Relaxed structures from a DFT study of these cases:
- a 2-atom In cluster on TiN(111), with a full layer of F in the places of the next N
- a single In adatom on TiN(111), with a full layer of F in the places of the next N
- a 3-atom In cluster on TiN(111), with a full layer of F in the places of the next N
- a 4-atom In cluster on TiN(111), with a full layer of F in the places of the next N

They can include metastable forms and reference structures, such as a clean host or a free molecule. Learned potentials proposed many of the starting structures, and made any amorphous part.

A slab (F12In4N36O12Ti48, net moment 2.1 μB), relaxed in RPBE with the first 48 atoms held:
112
Lattice="10.3475 0 0 -5.1737 8.9612 0 0 0 27.9" pbc="T T F"
O 1.725 0 2
O 6.898 0 2
O -0.862 1.494 2
O 4.311 1.494 2
O 1.725 2.987 2
O 6.898 2.987 2
O -0.862 4.481 2
O 4.311 4.481 2
O -3.449 5.974 2
O 1.725 5.974 2
O -0.862 7.468 2
O 4.311 7.468 2
Ti 3.449 0 2.95
Ti 8.623 0 2.95
Ti 0.862 1.494 2.95
Ti 6.036 1.494 2.95
Ti -1.725 2.987 2.95
Ti 3.449 2.987 2.95
Ti 0.862 4.481 2.95
Ti 6.036 4.481 2.95
Ti -1.725 5.974 2.95
Ti 3.449 5.974 2.95
Ti -4.312 7.468 2.95
Ti 0.862 7.468 2.95
N 0 0 4.17
N 5.174 0 4.17
N 2.587 1.494 4.17
N 7.761 1.494 4.17
N 0 2.987 4.17
N 5.174 2.987 4.17
N -2.587 4.481 4.17
N 2.587 4.481 4.17
N 0 5.974 4.17
N 5.174 5.974 4.17
N -2.587 7.468 4.17
N 2.587 7.468 4.17
Ti 1.725 0 5.389
Ti 6.898 0 5.389
Ti -0.862 1.494 5.389
Ti 4.311 1.494 5.389
Ti 1.725 2.987 5.389
Ti 6.898 2.987 5.389
Ti -0.862 4.481 5.389
Ti 4.311 4.481 5.389
Ti -3.449 5.974 5.389
Ti 1.725 5.974 5.389
Ti -0.862 7.468 5.389
Ti 4.311 7.468 5.389
N 3.448 0.003 6.658
N 0.866 1.494 6.657
N 6.036 1.494 6.667
N -1.726 2.99 6.658
N 3.448 2.984 6.658
N 0.863 4.481 6.667
N 6.039 4.481 6.657
N -1.726 5.971 6.658
N 3.448 5.977 6.658
N -4.311 7.468 6.667
N 0.866 7.468 6.658
N 3.448 8.958 6.658
Ti -0.006 0.01 7.921
Ti 2.587 1.493 7.924
Ti 7.773 1.494 7.92
Ti -0.005 2.977 7.923
Ti 5.168 2.997 7.922
Ti -2.586 4.481 7.926
Ti 2.598 4.48 7.922
Ti -0.005 5.983 7.921
Ti 5.168 5.964 7.92
Ti -2.576 7.468 7.923
Ti 2.587 7.467 7.926
Ti -0.005 8.952 7.922
N -0.862 1.493 9.107
N 4.312 4.48 9.107
N -0.862 7.467 9.105
N 1.731 0.009 9.178
N 4.301 1.493 9.179
N 1.73 2.978 9.179
N 6.904 2.996 9.178
N -0.873 4.481 9.179
N -3.442 5.965 9.178
N 1.73 5.983 9.179
N 4.301 7.468 9.178
N 1.73 8.951 9.178
Ti 8.65 0.048 10.274
Ti 0.806 1.492 10.273
Ti 6.038 1.493 10.267
Ti -1.697 2.938 10.275
Ti 3.478 3.035 10.273
Ti 0.863 4.48 10.269
Ti 5.981 4.481 10.274
Ti 3.478 5.926 10.275
Ti -1.695 6.023 10.275
Ti 0.805 7.467 10.275
Ti 6.035 7.467 10.267
Ti -1.695 8.911 10.275
F 2.588 1.491 11.532
F -2.587 4.481 11.523
F 2.587 7.467 11.522
F 5.183 0.015 11.617
F 7.743 1.492 11.612
F 0.009 2.998 11.609
F 5.182 2.972 11.607
F 2.573 4.478 11.609
F 0.007 5.962 11.618
F 5.184 5.989 11.612
F -2.604 7.467 11.616
F -5.165 8.947 11.608
In 2.6 1.403 15.748
In 5.552 0.645 15.796
In -0.408 6.662 15.825
In -3.359 7.42 15.798

A slab (F12In4N36O12Ti48, net moment 0.6 μB), relaxed in PBEsol with the first 48 atoms held:
112
Lattice="10.3475 0 0 -5.1737 8.9612 0 0 0 27.9" pbc="T T F"
O 1.725 0 2
O 6.898 0 2
O -0.862 1.494 2
O 4.311 1.494 2
O 1.725 2.987 2
O 6.898 2.987 2
O -0.862 4.481 2
O 4.311 4.481 2
O -3.449 5.974 2
O 1.725 5.974 2
O -0.862 7.468 2
O 4.311 7.468 2
Ti 3.449 0 2.95
Ti 8.623 0 2.95
Ti 0.862 1.494 2.95
Ti 6.036 1.494 2.95
Ti -1.725 2.987 2.95
Ti 3.449 2.987 2.95
Ti 0.862 4.481 2.95
Ti 6.036 4.481 2.95
Ti -1.725 5.974 2.95
Ti 3.449 5.974 2.95
Ti -4.312 7.468 2.95
Ti 0.862 7.468 2.95
N 0 0 4.17
N 5.174 0 4.17
N 2.587 1.494 4.17
N 7.761 1.494 4.17
N 0 2.987 4.17
N 5.174 2.987 4.17
N -2.587 4.481 4.17
N 2.587 4.481 4.17
N 0 5.974 4.17
N 5.174 5.974 4.17
N -2.587 7.468 4.17
N 2.587 7.468 4.17
Ti 1.725 0 5.389
Ti 6.898 0 5.389
Ti -0.862 1.494 5.389
Ti 4.311 1.494 5.389
Ti 1.725 2.987 5.389
Ti 6.898 2.987 5.389
Ti -0.862 4.481 5.389
Ti 4.311 4.481 5.389
Ti -3.449 5.974 5.389
Ti 1.725 5.974 5.389
Ti -0.862 7.468 5.389
Ti 4.311 7.468 5.389
N 3.448 0.001 6.611
N 8.623 -0.001 6.612
N 0.863 1.495 6.614
N 6.037 1.494 6.614
N -1.724 2.987 6.612
N 3.448 2.988 6.613
N 0.863 4.481 6.615
N 6.037 4.479 6.613
N -1.726 5.973 6.612
N 3.449 5.974 6.612
N -4.311 7.467 6.614
N 0.864 7.468 6.613
Ti -0.001 0.002 7.85
Ti 2.591 1.493 7.846
Ti 7.766 1.493 7.846
Ti -2.584 4.479 7.849
Ti -0.005 5.978 7.847
Ti 5.17 5.972 7.847
Ti -2.581 7.469 7.849
Ti -0.006 8.96 7.848
Ti -0.004 2.988 7.853
Ti 5.168 2.986 7.851
Ti 2.589 4.482 7.852
Ti 2.591 7.467 7.851
N -0.863 1.494 9.041
N -0.865 4.479 9.05
N 4.309 4.48 9.041
N -0.864 7.468 9.042
N 4.307 7.467 9.046
N 1.73 0.002 9.06
N 4.307 1.492 9.051
N 1.726 2.987 9.064
N 6.902 2.99 9.055
N -3.446 5.974 9.06
N 1.728 5.976 9.059
N 1.726 8.96 9.059
Ti 8.636 0.007 10.126
Ti 0.843 1.491 10.124
Ti 6.033 1.504 10.117
Ti -1.714 2.979 10.128
Ti 3.465 2.997 10.125
Ti 0.855 4.482 10.126
Ti 6.021 4.481 10.126
Ti -1.712 5.971 10.118
Ti 3.464 5.967 10.128
Ti 0.854 7.464 10.118
Ti 6.016 7.47 10.117
Ti -1.712 8.956 10.116
F 5.181 0.002 11.439
F 2.598 1.473 11.427
F 7.748 1.488 11.392
F 0.008 2.99 11.4
F 5.175 2.981 11.4
F -2.587 4.487 11.377
F 2.58 4.478 11.389
F -0.01 5.994 11.45
F 5.188 5.981 11.404
F -2.591 7.465 11.426
F 2.579 7.47 11.376
F -5.165 8.959 11.401
In 5.657 0.364 14.14
In -3.157 7.215 14.129
In 2.758 1.17 14.167
In -0.259 6.413 14.172

A slab (F12In4N36O12Ti48, net moment 0.2 μB), relaxed in RPBE with the first 48 atoms held:
112
Lattice="10.3475 0 0 -5.1737 8.9612 0 0 0 27.9" pbc="T T F"
O 1.725 0 2
O 6.898 0 2
O -0.862 1.494 2
O 4.311 1.494 2
O 1.725 2.987 2
O 6.898 2.987 2
O -0.862 4.481 2
O 4.311 4.481 2
O -3.449 5.974 2
O 1.725 5.974 2
O -0.862 7.468 2
O 4.311 7.468 2
Ti 3.449 0 2.95
Ti 8.623 0 2.95
Ti 0.862 1.494 2.95
Ti 6.036 1.494 2.95
Ti -1.725 2.987 2.95
Ti 3.449 2.987 2.95
Ti 0.862 4.481 2.95
Ti 6.036 4.481 2.95
Ti -1.725 5.974 2.95
Ti 3.449 5.974 2.95
Ti -4.312 7.468 2.95
Ti 0.862 7.468 2.95
N 0 0 4.17
N 5.174 0 4.17
N 2.587 1.494 4.17
N 7.761 1.494 4.17
N 0 2.987 4.17
N 5.174 2.987 4.17
N -2.587 4.481 4.17
N 2.587 4.481 4.17
N 0 5.974 4.17
N 5.174 5.974 4.17
N -2.587 7.468 4.17
N 2.587 7.468 4.17
Ti 1.725 0 5.389
Ti 6.898 0 5.389
Ti -0.862 1.494 5.389
Ti 4.311 1.494 5.389
Ti 1.725 2.987 5.389
Ti 6.898 2.987 5.389
Ti -0.862 4.481 5.389
Ti 4.311 4.481 5.389
Ti -3.449 5.974 5.389
Ti 1.725 5.974 5.389
Ti -0.862 7.468 5.389
Ti 4.311 7.468 5.389
N 3.449 0 6.667
N 8.626 0 6.658
N 0.861 1.491 6.658
N 6.035 1.496 6.658
N -1.725 2.987 6.668
N 3.452 2.987 6.658
N 0.861 4.483 6.658
N 6.034 4.478 6.658
N -1.722 5.974 6.658
N 3.449 5.974 6.667
N -4.313 7.47 6.658
N 0.861 7.465 6.658
Ti 0 0 7.926
Ti 5.185 0 7.921
Ti 2.582 1.503 7.922
Ti 7.756 1.483 7.922
Ti 0.01 2.987 7.922
Ti 5.172 2.986 7.926
Ti -2.592 4.49 7.922
Ti 2.581 4.471 7.922
Ti -0.002 5.975 7.926
Ti 5.185 5.974 7.922
Ti -2.591 7.457 7.922
Ti 2.582 7.478 7.921
N 6.899 0 9.107
N 1.725 2.987 9.107
N -3.449 5.974 9.107
N 1.715 0 9.18
N -0.857 1.484 9.179
N 4.316 1.502 9.178
N 6.887 2.985 9.18
N -0.858 4.491 9.18
N 4.316 4.471 9.179
N 1.713 5.975 9.18
N -0.857 7.458 9.179
N 4.318 7.477 9.178
Ti 3.45 0 10.266
Ti 8.568 0 10.275
Ti 6.062 1.446 10.274
Ti 0.888 1.543 10.275
Ti -1.722 2.986 10.27
Ti 3.394 2.987 10.276
Ti 0.89 4.429 10.272
Ti 6.062 4.529 10.275
Ti -1.781 5.974 10.274
Ti 3.452 5.974 10.269
Ti 6.061 7.419 10.273
Ti 0.89 7.517 10.271
F 0.002 -0.001 11.527
F 5.174 2.983 11.528
F 0.002 5.98 11.539
F 2.597 1.474 11.615
F 7.764 1.505 11.611
F -0.015 2.989 11.613
F -2.579 4.47 11.611
F 2.592 4.496 11.61
F 5.16 5.974 11.612
F -2.576 7.485 11.627
F 2.587 7.453 11.615
F -0.019 8.952 11.646
In -0.151 8.887 14.905
In 0.781 5.668 15.346
In -3.299 7.77 15.327
In -0.695 7.825 17.397

A slab (F12In4N36O12Ti48, net moment 0.3 μB), relaxed in PBEsol with the first 48 atoms held:
112
Lattice="10.3475 0 0 -5.1737 8.9612 0 0 0 27.9" pbc="T T F"
O 1.725 0 2
O 6.898 0 2
O -0.862 1.494 2
O 4.311 1.494 2
O 1.725 2.987 2
O 6.898 2.987 2
O -0.862 4.481 2
O 4.311 4.481 2
O -3.449 5.974 2
O 1.725 5.974 2
O -0.862 7.468 2
O 4.311 7.468 2
Ti 3.449 0 2.95
Ti 8.623 0 2.95
Ti 0.862 1.494 2.95
Ti 6.036 1.494 2.95
Ti -1.725 2.987 2.95
Ti 3.449 2.987 2.95
Ti 0.862 4.481 2.95
Ti 6.036 4.481 2.95
Ti -1.725 5.974 2.95
Ti 3.449 5.974 2.95
Ti -4.312 7.468 2.95
Ti 0.862 7.468 2.95
N 0 0 4.17
N 5.174 0 4.17
N 2.587 1.494 4.17
N 7.761 1.494 4.17
N 0 2.987 4.17
N 5.174 2.987 4.17
N -2.587 4.481 4.17
N 2.587 4.481 4.17
N 0 5.974 4.17
N 5.174 5.974 4.17
N -2.587 7.468 4.17
N 2.587 7.468 4.17
Ti 1.725 0 5.389
Ti 6.898 0 5.389
Ti -0.862 1.494 5.389
Ti 4.311 1.494 5.389
Ti 1.725 2.987 5.389
Ti 6.898 2.987 5.389
Ti -0.862 4.481 5.389
Ti 4.311 4.481 5.389
Ti -3.449 5.974 5.389
Ti 1.725 5.974 5.389
Ti -0.862 7.468 5.389
Ti 4.311 7.468 5.389
N 3.449 0 6.614
N 8.624 0 6.613
N 0.862 1.494 6.614
N 6.036 1.494 6.613
N -1.725 2.986 6.614
N 3.449 2.988 6.613
N 0.862 4.481 6.613
N 6.036 4.48 6.614
N -1.725 5.974 6.613
N 3.45 5.974 6.614
N -4.311 7.468 6.613
N 0.863 7.468 6.613
Ti 0 0 7.848
Ti 5.172 0 7.849
Ti 5.172 2.986 7.849
Ti -2.586 4.479 7.85
Ti 2.587 4.482 7.85
Ti -0.002 5.974 7.849
Ti 2.588 1.495 7.851
Ti 7.76 1.492 7.851
Ti -0.002 2.989 7.851
Ti 5.175 5.974 7.852
Ti -2.585 7.468 7.85
Ti 2.589 7.469 7.851
N 4.311 7.469 9.05
N 1.724 0 9.053
N 6.899 0.001 9.053
N -0.863 1.493 9.054
N 4.312 1.496 9.052
N 1.725 2.987 9.05
N 6.897 2.985 9.052
N -0.862 4.483 9.054
N 4.312 4.479 9.053
N -3.448 5.975 9.055
N 1.724 5.974 9.054
N -0.862 7.467 9.055
Ti 3.446 0.006 10.115
Ti 0.861 1.497 10.126
Ti 6.038 1.498 10.123
Ti -1.724 2.988 10.125
Ti 3.447 2.988 10.128
Ti 0.867 4.471 10.123
Ti 6.036 4.481 10.125
Ti -1.727 5.97 10.121
Ti 3.452 5.974 10.125
Ti 0.869 7.468 10.115
Ti 6.026 7.467 10.122
Ti 3.45 8.96 10.127
F 0.006 0.002 11.39
F 2.59 1.482 11.395
F 7.756 1.493 11.389
F -0.005 2.988 11.393
F 5.176 2.983 11.389
F -2.584 4.488 11.398
F 2.586 4.486 11.391
F 0.007 5.984 11.422
F 5.178 5.971 11.392
F -2.581 7.478 11.423
F 2.575 7.465 11.397
F -0.007 8.948 11.448
In -0.266 8.49 14.065
In 0.447 5.345 14.227
In -3.333 7.485 14.229
In -0.955 7.293 16.376
